Crystal  Symmetry  System  Theory  Result
orthorhombic KCa4(BO3)3  Ama2  free carriers (electrons)  r²SCAN with spin–orbit coupling  (S²σ/τ)_max at T = 300 K subject to abs(S) ≥ 100 μV/K 3.1 ×10¹⁰ W/(m K² s); (S²σ/τ)_max at T = 600 K subject to abs(S) ≥ 100 μV/K 11 ×10¹⁰ W/(m K² s)
double perovskite Ba2ScNbO6  -  -  r2SCAN meta-GGA  per-axis rms displacement of Ba atoms from equilibrium at 298 K 0.077 Å; per-axis rms displacement of Sc atoms from equilibrium at 298 K 0.062 Å; per-axis rms displacement of Nb atoms from equilibrium at 298 K 0.054 Å; per-axis rms displacement of O atoms from equilibrium at 298 K 0.085 Å